Ir12Y2P7 (P-3, trigonal), 193Ir Mössbauer resonance | DFT (r2SCAN) | mean isomer shift δ with respect to metallic iridium: -0.85 mm/s
lacunar spinel Ti4GaS8 | hybrid DFT (HSE06) | calculated minimum vertical gap between the valence and conduction bands: 1.01 eV
Ga5Cu6Ca3 (Immm, orthorhombic) | DFT (r2SCAN) | imaginary dielectric function ε_2 (interband only) at 3 eV: 9.6 | imaginary dielectric function ε_2 (interband only) at 5 eV: 5.6
ScY3K4O8 (R-3m, rhombohedral) | DFT (r2SCAN) | Bader partial charge averaged over K sites: 0.81 e | Bader partial charge averaged over Y sites: 2.16 e | Bader partial charge averaged over Sc sites: 2.07 e | Bader partial charge averaged over O sites: -1.47 e
Sn2Fe8B3 (Pmmn, orthorhombic) | DFT (r2SCAN) | μ_0M: 1.42 T | spin polarization of the density of states at the Fermi level: -47 %
Cd3AsI2Cl (Pm, monoclinic) | r2SCAN+SOC | spin splitting ΔE_VB: 0.00 meV | spin-splitting coefficient α_VB: 0.31 eV Å | conduction-band spin splitting Δ_c: 0.00 meV | coefficient α of the linear-in-k spin splitting in the conduction band: 0.14 eV Å
Np2UNa2Se6 (C2/m, monoclinic) | r2SCAN+rVV10 | μ_0M: 0.37 T
AlLa2Te (Cmcm, orthorhombic) | r2SCAN+rVV10 | tellurium 5s occupation number per atom: 1.6 | occupied Te 5s band centre relative to E_F: -12.00 eV | tellurium 5p occupation number per atom: 4.4 | occupied Te 5p band centre relative to E_F: -3.76 eV
Ga2Rh3W (P4/mmm, tetragonal) | DFT (r2SCAN) | atomic volume: 13.8 Å3/atom
YMn4B4 (P2/c) | DFT (r2SCAN) | elastic stiffness C44: 124 GPa | elastic stiffness C55: 112 GPa | elastic stiffness C66: 105 GPa | elastic stiffness C15: -1.6 GPa | elastic stiffness C25: -3.3 GPa | elastic stiffness C35: -6.7 GPa
Cd3LiRb4F12 (Im-3m, cubic) | DFT (r2SCAN) | 4d-projected local density of states at the Fermi level per eV per cadmium atom: 0.39 | 2p-projected local density of states at the Fermi level per eV per fluorine atom: 0.36
ZnPtMg6 (I4/mmm, tetragonal) | DFT (r2SCAN) | average QTAIM atomic volume of Mg: 13.4 Å³ | average QTAIM atomic volume of Pt: 43.6 Å³ | average QTAIM atomic volume of Zn: 28.6 Å³